DFT results

La₂FeAlO₆ in R3̄, no. 148 was studied in PET-OMat-S (machine-learned potential), where its bulk modulus equals 75 GPa.